Mg₂ZnO₃ (P3̄m1, no. 164) by PBEsol → calculated band gap 3.1 eV
TiOsGa₂ (F4̄3m, no. 216) by LAK → calculated band gap 0.0 eV
GaAl3N3P (P3m1) by BEEF-vdW → calculated band gap 0.0 eV
ordered PtSe₀.₅S₀.₅ (Fmmm, no. 69) by r2SCAN (remark: doubtful: two programs disagree under PBEsol) → calculated band gap 0.5 eV
ThCr2Si2-type LaNi₂As₂, +1.5% biaxial strain in the (001) plane, other dimensions held by HSE06 → calculated band gap 0.0 eV
SrAgTeCl (P4/nmm) by HSE06 → calculated band gap 2.3 eV
Ti₂Cr₃Mo (R3̄m, no. 166) by HSE06 → calculated band gap 0.0 eV
Li₂SnO₃ (Cmmm, no. 65), -1.2% uniaxial strain along [100] by DSH → calculated band gap 5.9 eV